At the LAK on r²SCAN geometries level, an O atom (bonded to 1 In, 1 Ga and 2 Zn; 3.09 Å from the defect) at interstitial H (charge -1; as a hydroxyl; nearest metals Ga at 2.3 Å, Ga at 2.3 Å, Zn at 2.4 Å, Zn at 2.5 Å and In at 3.2 Å) in amorphous InGaZnO4 (cooled at 270 K/ps) (remark: such values missed their lab check; a learned potential made the glass; metals trap two of the electrons, and in HSE06 such forms are almost never as stable as charge +1; includes a lasting rearrangement of the glass; the sign means little, as η is near 1) shows a ¹⁷O quadrupole coupling C_Q (eQV_zz/h) of -3.29 MHz.
According to transition-state theory on rev-vdW-DF2//r²SCAN+rVV10, the reaction O-[C5H15N2Si]* + Hf(NMe2)4 → O-Hf(NMe2)3* + [C5H15N2Si]NMe2 (Hf(NMe2)4 = tetrakis(dimethylamido)hafnium) at a full inhibitor layer of tris(dimethylamino)(methyl)silane (bound by SiMe(NMe2)3 + H* → SiC5H15N2* + C2H7N; 1.4 per nm²), less one molecule per cell, on amorphous SiO2 with 4.1 OH per nm² (1.45 nm² cell, gas at 10 Pa) (remark: not checked against measurements; one patch of a glass that a learned potential made; the slab has a lower form; with estimated vibrations) has a log10 of the forward rate constant from the adsorbed state (s⁻¹) at 250 °C of -8.6.
At the ωB97M-V/C-PCM//B3LYP-D4 level, the aqueous cleavage of the Ge-Si bond of GeHF2-SiH3 (a cluster model of SiGe) by HF (3 further explicit waters, etchant at 1 mol/L, direct path with no adduct) (remark: this method missed its lab check) shows a ΔG(separated reactants → reactant complex) at 25 °C of 21.0 kJ/mol, a G(TS) − G(separated reactants) for Ge–F bond making, Ge–Si bond breaking and 3 H transfers at 25 °C of 191.6 kJ/mol and a product-complex free energy at 25 °C, referenced to the free reactants of 5.7 kJ/mol.
At the DFT (r2SCAN) level, the (V_W–V_S) defect complex in 2H-WS₂ (P6₃/mmc) (2H polytype, at the measured lattice, charge 0) (remark: such values missed their lab check, which had only other elements) shows an initial-state S 2p core-level binding energy shift relative to the pristine crystal for an atom 0.1 Å from the defect center of 0.28 eV, an initial-state W 4f core-level binding-energy shift relative to the perfect crystal, averaged over 2 atoms 2.2 Å from the defect center of 0.23 eV, an initial-state S 2p core-level binding-energy shift relative to the perfect crystal, averaged over 4 atoms 3.1 Å from the defect center of -0.87 eV, an initial-state S 2p core-level binding-energy shift relative to the perfect crystal, averaged over 4 atoms 3.5 Å from the defect center of 0.08 eV, an initial-state S 2p core-level binding-energy shift relative to the perfect crystal, averaged over 4 atoms 4.0 Å from the defect center of 0.29 eV and an initial-state W 4f core-level binding energy shift relative to the pristine crystal for an atom 4.2 Å from the defect center of 0.18 eV.